(101̄3)-oriented C14 Fe₂Hf surface (P6₃/mmc) by r2SCAN meta-GGA -> specific surface energy 2.59 J m⁻²
FeS₅Y₂ (P2₁) by r²SCAN+rVV10 -> magnetic moment 0.00 μ_B/atom
Nb₂O₅Si (P1̄) by r2SCAN meta-GGA -> calculated density 5.14 g/cc, E_coh per atom 6.70 eV per atom
Ag₂₆O₃₄W₇ (P2) by HSE06 hybrid DFT -> volume per atom 15.8 Å^3/atom
BeCo₇Si₃ (R3m), double counting: fixed, bands: pbesol, kelvin: 600 by PBEsol+DMFT at 600 K with a fixed double counting, paramagnetic -> DMFT gap in the paramagnetic phase 0.0 eV, DMFT mass renormalization 2.11, Sommerfeld coefficient γ per formula unit from DMFT 83.7 mJ/(mol K²), largest long-lived local moment of the paramagnet along a single axis from dynamical mean-field theory 0.92 μB, largest DMFT instantaneous local moment m_inst along the spin quantisation axis 1.59 μB
CaCs₃InSn₃ (Pnma) by r2SCAN meta-GGA -> calculated density 3.80 g/cc, energy above the convex hull of competing phases 80 meV atom⁻¹, E_coh per atom 2.42 eV per atom
Ag₂NiZr (P1̄) by r2SCAN meta-GGA -> volume per atom 16.9 Å^3/atom
(0 1 0)-oriented Cr₂H₅Mn₃ surface (C2/m) by r2SCAN meta-GGA -> WF 4.11 eV
NbNi3Se5 (P21/m), no spin by r²SCAN+rVV10 -> formation energy from the elements -0.51 eV per atom
Ga5BiP4 (Pm) by r²SCAN+rVV10 -> magnetic moment 0.00 μ_B/atom
AlCrInMnTi₄ (Pmm2) by r2SCAN meta-GGA -> maximum local moment m_max 3.63 μB, magnetization 0.07 T, unsigned degree of spin polarisation at EF 74 %
LiSn2As2 (R-3m) by rev-vdW-DF2 -> formation energy from the elements -0.28 eV per atom
BiGaO₅Zr (Pbam) by r²SCAN+rVV10 -> calculated density 7.27 g/cc, energy above the convex hull of competing phases 126 meV atom⁻¹, E_coh per atom 5.62 eV per atom
BiPTa₇ (P4/nmm) by r²SCAN+rVV10 -> calculated density 14.99 g/cc, energy above the convex hull of competing phases 156 meV atom⁻¹, E_coh per atom 7.31 eV per atom, total density of states (TDOS) at EF 0.89 per eV per atom
ZrSnGe2 (Pmm2) by r2SCAN meta-GGA -> magnetic moment 0.00 μ_B/atom
Sr2RuO5 (Cmce) by r2SCAN meta-GGA -> magnetic moment 0.00 μ_B/atom
AlB₄C₄Li (C2/m) by HSE06 hybrid DFT -> computed lowest direct bandgap 1.42 eV
SnWO4 (Pnna) by GW (G₀W₀@r²SCAN) -> computed band gap 2.94 eV; vs observed: band gap 1.7 eV (α, orthorhombic)
CdN₂Ti (Pna2₁) by r2SCAN meta-GGA -> calculated density 5.62 g/cc, energy above the convex hull of competing phases 126 meV atom⁻¹, E_coh per atom 4.71 eV per atom
F₆S₂Sb (P1̄) by HSE06 hybrid DFT -> computed band gap 3.26 eV
GeSe₃ (P2₁/c) by r²SCAN+rVV10 -> computed band gap 1.66 eV; vs observed: GeSe3 (amorphous): optical gap 2.12 eV (film, evaporated, annealed at 250 C, Tauc plot)
GeHgLiNa (P2₁/m) by r²SCAN+rVV10 -> magnetic moment 0.00 μ_B/atom
Nd₂Pd₃Sb₄ (Pmma) by r²SCAN+rVV10 -> volume per atom 23.2 Å^3/atom
CuLiMn₂O₄ (C2/m) by r²SCAN+U -> volume per atom 10.4 Å^3/atom
BiPaS₄ (Pmc2₁) by HSE06 hybrid DFT -> computed band gap 1.14 eV
Cu5Ti6Ta6O29(OH) (P1) by r2SCAN meta-GGA -> B0 63 GPa
OsSiV (Pnma) by r2SCAN meta-GGA -> calculated density 10.75 g/cc, energy above the convex hull of competing phases 35 meV atom⁻¹, E_coh per atom 6.29 eV per atom, total density of states (TDOS) at EF 0.32 per eV per atom
alpha-B₂O₃ (P3₁21) by r2SCAN meta-GGA -> calculated density 2.53 g/cc, energy above the convex hull of competing phases -1284 meV atom⁻¹, E_coh per atom 6.72 eV per atom; vs observed: density 2.56 g/cm³ (B2O3-I (hexagonal)), cohesive energy 6.4718 eV per atom (hexagonal, 0 K)
CrCu₃Fe₃O₁₅Sc₅ (P31m) by r²SCAN+U -> B0 166 GPa
MnO₅RhZr (P2₁/c) by r²SCAN+U -> volume per atom 10.9 Å^3/atom
Ca3AsP (Pnma) by r2SCAN meta-GGA -> volume per atom 26.1 Å^3/atom
BaCu₂O₃ (I4₁/amd) by HSE06 hybrid DFT -> magnetic moment 0.00 μ_B/atom